Simulation summary

ThGe in Fm-3m, #225 / DFT-r2SCAN / Fermi-level density of states g(E<sub>F</sub>) in the presence of SOC: 0.18 per eV per atom
Sn<sub>2</sub>In<sub>2</sub>Se<sub>5</sub> in C2/m, #12 / r²SCAN+rVV10 / effective mass of electrons at an angle of 11° to [10−1]: 0.23 m_e / electron mass parallel to the b-axis: 0.37 m_e / effective mass of electrons at an angle of 8° to [101]: 0.61 m_e
Ru<sub>4</sub>SrP<sub>3</sub> in P4/mmm, #123 / DFT-r2SCAN / magnitude of the Ru quadrupole coupling constant: 44.9 MHz / frequency of the uppermost Ru NQR line: 13.4 MHz
Zn<sub>3</sub>AgRb<sub>4</sub>F<sub>12</sub> in Im-3m, #229 / DFT-r2SCAN / electric field gradient (EFG) V<sub>zz</sub> at rubidium nuclei: 1.85 ×10²¹ V/m² / Rb quadrupolar asymmetry parameter η<sub>Q</sub>: 0.00 / magnitude of the Rb quadrupole coupling constant: 5.98 MHz / frequency of the uppermost Rb NQR line: 2.99 MHz / electric field gradient (EFG) V<sub>zz</sub> at silver nuclei: 0.00 ×10²¹ V/m² / electric field gradient (EFG) V<sub>zz</sub> at zinc nuclei: -2.51 ×10²¹ V/m²
In<sub>5</sub>NbZr<sub>6</sub> in Cmmm, #65 / DFT-r2SCAN / electric field gradient (EFG) V<sub>zz</sub> at niobium nuclei: -5.64 ×10²¹ V/m² / Nb quadrupolar asymmetry parameter η<sub>Q</sub>: 0.53 / magnitude of the Nb quadrupole coupling constant: 43.7 MHz / frequency of the uppermost Nb NQR line: 7.11 MHz
CoAgKBr<sub>4</sub> in I-4, #82 / r²SCAN+U+rVV10 / ⟨q<sub>Bader</sub>⟩(K): 0.85 e / ⟨q<sub>Bader</sub>⟩(Ag): 0.48 e / ⟨q<sub>Bader</sub>⟩(Co): 1.08 e / ⟨q<sub>Bader</sub>⟩(Br): -0.60 e
MgYCa<sub>2</sub>Te<sub>4</sub> in P2/m, #10 / r²SCAN+rVV10 / N(E<sub>F</sub>): 0.32 per eV per atom
PuTh<sub>3</sub>Sr<sub>4</sub>N<sub>8</sub> in R-3m, #166 / DFT-r2SCAN / conduction-band effective mass parallel to the ab plane: 7.5 m_e / effective electron mass in the c direction: 11 m_e
TiLa<sub>3</sub>As<sub>5</sub> in P6<sub>3</sub>/mcm, #193 / DFT-r2SCAN / volume-normalized absorption cross section of a small nanosphere in water (400–700 nm): 13 μm²/μm³ / volume-normalized absorption cross section of a small nanosphere in water (700–1350 nm): 4.6 μm²/μm³
Bi<sub>2</sub>O<sub>5</sub>S in P1, #1 / DFT-r2SCAN / m<sub>h</sub>* (36° from c): 0.54 m_e / m<sub>h</sub>* (44° from a*): 1.4 m_e / hole effective mass at 22° from the normal to the ac plane: 2.8 m_e
CdBiS<sub>2</sub>Cl in Pnma, #62 / DFT-r2SCAN / shear modulus: 19.5 GPa / Young's modulus: 50.6 GPa / Poisson's coefficient ν: 0.30 / mass per unit volume: 5.78 g cm⁻³ / bulk modulus: 41.0 GPa / universal anisotropy index A^U: 0.37
CsScP2Se3S4 in C2 / r²SCAN+rVV10 / Cs 5p electron count per atom (filled states): 6.0 / Cs 5p-band center vs. VBM (occupied states): -7.34 eV / Sc 3d electron count per atom (filled states): 1.6 / P 3p electron count per atom (filled states): 2.9 / Se 4p electron count per atom (filled states): 4.5 / Se 4p-band center vs. VBM (occupied states): -1.94 eV
IrGa2Sn in Cmcm, 119Sn Mössbauer spectrum / DFT-r2SCAN / Sn isomer shift relative to CaSnO<sub>3</sub> or SnO<sub>2</sub>: 2.13 mm/s / Mössbauer quadrupole splitting of tin: -2.64 mm/s / electric field gradient (EFG) V<sub>zz</sub> at tin nuclei: 29.8 ×10²¹ V/m² / Sn quadrupolar asymmetry parameter η<sub>Q</sub>: 0.66
Sn<sub>2</sub>Ru<sub>2</sub>Y<sub>2</sub>C in C2/m, #12 / DFT-r2SCAN / volume: 20.0 A^3/atom
Tm<sub>6</sub>FeSb<sub>2</sub> in P-62m, hexagonal / r²SCAN+rVV10 / bulk modulus K: 69 GPa
AgLa<sub>3</sub>C in C2/m, #12 / DFT-r2SCAN / centroid of the occupied C 2p PDOS (E<sub>F</sub> = 0): -1.84 eV
Bi<sub>2</sub>AuPd<sub>8</sub> in Imm2, #44 / DFT-r2SCAN / volume: 17.3 A^3/atom
CrMg<sub>2</sub>SbO<sub>6</sub> in P2<sub>1</sub>/m, #11 / r²SCAN+U / valence band edge splitting ΔE<sub>v</sub> between spin channels: 1.21 eV / energy of the other spin channel's band edge above the conduction band minimum: 0.04 eV
C<sub>15</sub>H<sub>9</sub>NO<sub>2</sub> in P-1, #2 / r²SCAN with spin–orbit coupling / r2SCAN gap with SOC: 0.97 eV
Ta<sub>2</sub>Ca<sub>3</sub>O<sub>8</sub> in C2/c, #15 / DFT-HSE06 / calculated direct band gap: 5.90 eV / calculated band gap with SOC: 5.84 eV / calculated lowest direct energy gap with spin–orbit effects: 5.87 eV
AgPtCa in Imma, #74 / DFT-r2SCAN / bulk modulus K: 102 GPa
Bi<sub>2</sub>RhSr in P4/nmm, #129 / r²SCAN+rVV10 / volume-normalized absorption cross section of a small nanosphere in water (400–700 nm): 26 μm²/μm³ / volume-normalized absorption cross section of a small nanosphere in water (700–1350 nm): 5.6 μm²/μm³
CuNiBaP<sub>2</sub> in I-4m2, #119 / DFT-r2SCAN (remark: metallic, and in good metals electrons carry most of the heat) / Pugh's ratio B/G: 1.88 / compressional wave velocity: 4.73 km s⁻¹ / sound velocity v<sub>T</sub> (shear mode): 2.64 km s⁻¹ / average speed of sound: 2.94 km s⁻¹ / Debye temperature (Θ<sub>D</sub>): 329 K / lower limit of lattice thermal conductivity: 0.79 W m⁻¹ K⁻¹
Ba3Cu2Ga3 in C2/m / DFT-r2SCAN / ⟨q<sub>Bader</sub>⟩(Ba): 1.15 e / ⟨q<sub>Bader</sub>⟩(Cu): -0.53 e / ⟨q<sub>Bader</sub>⟩(Ga): -0.80 e